First-principles data

## TiIrGe (titanium iridium germanide) in P-6m2, No. 187, (11-20) face, 6.4 Å thick
DFT-r2SCAN results
mean NN distance: 2.521 Å
slab thickness between the outermost nuclei: 4.903 Å
minimum distance between any two atoms: 2.415 Å

## Ba$_{2}$O (barium oxide) in P4/nmm, No. 129, (100) face, 7.6 Å thick
DFT-r2SCAN results
mean NN distance: 2.493 Å
slab thickness between the outermost nuclei: 5.307 Å
minimum distance between any two atoms: 2.373 Å

## CdI2-type vanadium(II) bromide in P-3m1, No. 164, two-dimensional (2D) nanosheet, 4-layer
HSE06+D3 results
remark: not the ground state
mean NN distance: 2.645 Å
vertical distance between the top and bottom atoms: 21.88 Å
average layer spacing d$_{avg}$: 6.316 Å

## Hf-Au-Ga compound Hf$_{3}$AuGa$_{3}$ in C2/m, No. 12, (100) face, 9.6 Å thick
DFT-r2SCAN results
mean NN distance: 2.669 Å
slab thickness between the outermost nuclei: 9.319 Å
minimum distance between any two atoms: 2.525 Å

## Pd$_{2}$NiTe$_{2}$ (palladium nickel telluride) in Ibam, No. 72, (010) face, 5.6 Å thick
DFT-r2SCAN results
mean NN distance: 2.617 Å
slab thickness between the outermost nuclei: 3.395 Å
minimum distance between any two atoms: 2.565 Å

## Hg$_{3}$STe$_{2}$(010) surface in Imm2, No. 44, 13.4 Å thick
DFT-r2SCAN results
mean NN distance: 2.646 Å
slab thickness between the outermost nuclei: 11.68 Å
minimum distance between any two atoms: 2.507 Å

## TaCu, (101) film, about 10 Å thick ({221} on the underlying cubic axes), with Al for the outermost Cu
DFT-PBEsol results
mean NN distance: 2.605 Å
vertical distance between the top and bottom atoms: 9.732 Å
nearest-neighbour distance from a substitution site to the rest of the slab: 2.496 Å

## GaAl$_{2}$P$_{3}$ (gallium aluminum phosphide) in C222$_{1}$, No. 20, (110) face, 10.4 Å thick
DFT-HSE06 results
mean NN distance: 2.317 Å
slab thickness between the outermost nuclei: 9.525 Å
minimum distance between any two atoms: 2.277 Å

## W2Fe3P in P63/mmc, (10-10) surface, 12.3 Å film
DFT-r2SCAN results
mean NN distance: 2.429 Å
slab thickness between the outermost nuclei: 11.20 Å
minimum distance between any two atoms: 2.268 Å

## Ta-Mo compound TaMo$_{3}$ in Fm-3m, No. 225, (110) face, 13.4 Å thick
DFT-r2SCAN results
mean NN distance: 2.700 Å
slab thickness between the outermost nuclei: 11.19 Å
minimum distance between any two atoms: 2.635 Å

## Ca3Al2Ge4 in C2/m, (010) surface, 8.2 Å film
DFT-r2SCAN results
mean NN distance: 2.659 Å
slab thickness between the outermost nuclei: 6.474 Å
minimum distance between any two atoms: 2.468 Å

## SrCuCrAs2 in I-4m2, (100) surface, 4.0 Å film
DFT-r2SCAN results
mean NN distance: 2.505 Å
slab thickness between the outermost nuclei: 4.974 Å
minimum distance between any two atoms: 2.313 Å

## BeZn$_{4}$Se$_{3}$Te$_{2}$(100) surface in Imm2, No. 44, 6.1 Å thick
DFT-HSE06 results
mean NN distance: 2.414 Å
slab thickness between the outermost nuclei: 4.676 Å
minimum distance between any two atoms: 2.171 Å

## LaZrSbO$_{6}$(11-20) surface in P312, No. 149, 8.1 Å thick
DFT-HSE06 results
mean NN distance: 1.994 Å
slab thickness between the outermost nuclei: 7.141 Å
minimum distance between any two atoms: 1.890 Å

## Ga$_{2}$Al$_{3}$As$_{3}$Sb$_{2}$(010) surface in Imm2, No. 44, 8.3 Å thick
DFT-HSE06 results
mean NN distance: 2.503 Å
slab thickness between the outermost nuclei: 7.066 Å
minimum distance between any two atoms: 2.428 Å

## Sr$_{2}$IrN$_{2}$ (strontium iridium nitride) in I4/mmm, No. 139, (001) face, 18.6 Å thick
DFT-r2SCAN results
mean NN distance: 2.168 Å
slab thickness between the outermost nuclei: 16.22 Å
minimum distance between any two atoms: 1.840 Å

## BaMnAs2O8 in C2/m, (100) surface, 8.1 Å film
DFT-HSE06 results
remark: not the ground state
mean NN distance: 1.774 Å
slab thickness between the outermost nuclei: 7.690 Å
minimum distance between any two atoms: 1.658 Å

## GdPdSb$_{2}$ (gadolinium palladium antimonide) in P4/nmm, No. 129, (100) face, 8.8 Å thick
DFT-PBEsol results
mean NN distance: 2.802 Å
slab thickness between the outermost nuclei: 7.269 Å
minimum distance between any two atoms: 2.614 Å

## TiNbPdZn in P4mm, (110) surface, 4.0 Å film
DFT-r2SCAN results
mean NN distance: 2.611 Å
slab thickness between the outermost nuclei: 2.054 Å
minimum distance between any two atoms: 2.592 Å

## Sc2PdCu2, (110) film, about 12 Å thick (on the ordered crystal's own axes), with Ag for the outermost Cu
DFT-PBEsol results
mean NN distance: 2.691 Å
vertical distance between the top and bottom atoms: 9.515 Å
nearest-neighbour distance from a substitution site to the rest of the slab: 2.731 Å

## Mg-Hf-Ag compound Mg$_{5}$HfAg$_{4}$ in P4/mmm, No. 123, (110) face, 8.9 Å thick
DFT-r2SCAN results
mean NN distance: 2.827 Å
slab thickness between the outermost nuclei: 7.079 Å
minimum distance between any two atoms: 2.758 Å

## Mn-Al compound MnAl$_{4}$, (110)-cut slab, approx. thickness: 9 Å, orientation: {210} (parent cubic basis), substitution: Tl for outermost Al
DFT-PBEsol results
mean NN distance: 2.651 Å
vertical distance between the top and bottom atoms: 9.311 Å
nearest-neighbour distance from a substitution site to the rest of the slab: 2.968 Å

## Ta$_{2}$TiO$_{6}$ (tantalum titanium oxide) in P4$_{2}$/mnm, No. 136, (001) face, 13.3 Å thick
DFT-r2SCAN results
mean NN distance: 1.951 Å
slab thickness between the outermost nuclei: 12.08 Å
minimum distance between any two atoms: 1.881 Å

## SrTiO3 in R-3, (10-11) surface, 8.9 Å film
DFT-HSE06 results
mean NN distance: 1.953 Å
slab thickness between the outermost nuclei: 8.529 Å
minimum distance between any two atoms: 1.743 Å

## TiNb$_{4}$C$_{4}$ (titanium niobium carbide) in I4/m, No. 87, (001) face, 6.7 Å thick
DFT-r2SCAN results
mean NN distance: 2.124 Å
slab thickness between the outermost nuclei: 4.638 Å
minimum distance between any two atoms: 2.100 Å

## HfPtSe$_{2}$Te$_{2}$ in Cm, No. 8, two-dimensional (2D) nanosheet, 2-layer
r2SCAN+D3(BJ) results
mean NN distance: 2.606 Å
vertical distance between the top and bottom atoms: 9.751 Å
average layer spacing d$_{avg}$: 6.352 Å

## Y-Au-Ag compound Y$_{3}$Au$_{2}$Ag$_{3}$ in P-62m, No. 189, (10-10) face, 12.8 Å thick
DFT-r2SCAN results
mean NN distance: 2.914 Å
slab thickness between the outermost nuclei: 10.96 Å
minimum distance between any two atoms: 2.865 Å

## Mg-Ni-In compound MgNi$_{6}$In$_{5}$ in C2/m, No. 12, (100) face, 6.5 Å thick
DFT-r2SCAN results
mean NN distance: 2.619 Å
slab thickness between the outermost nuclei: 4.799 Å
minimum distance between any two atoms: 2.554 Å

## YAl$_{3}$O$_{6}$ (yttrium aluminum oxide) in C2/c, No. 15, (100) face, 9.6 Å thick
DFT-HSE06 results
mean NN distance: 1.775 Å
slab thickness between the outermost nuclei: 8.542 Å
minimum distance between any two atoms: 1.654 Å

## Mg-Zr-Zn compound Mg$_{4}$ZrZn$_{5}$ in P4/mmm, No. 123, (110) face, 4.5 Å thick
DFT-r2SCAN results
mean NN distance: 2.754 Å
slab thickness between the outermost nuclei: 3.380 Å
minimum distance between any two atoms: 2.717 Å

## Hf$_{3}$Zr$_{2}$S$_{2}$Se$_{8}$ in Cm, No. 8, two-dimensional (2D) nanosheet, layer number N = 1
r2SCAN+D3(BJ) results
mean NN distance: 2.622 Å
vertical distance between the top and bottom atoms: 3.308 Å
unit-cell edge length a: 3.753 Å
lattice constant b: 32.42 Å

## orthorhombic antimony triselenide, two-dimensional (2D) nanosheet, 2-layer
rev-vdW-DF2 results
mean NN distance: 2.687 Å
vertical distance between the top and bottom atoms: 11.35 Å
average layer spacing d$_{avg}$: 6.058 Å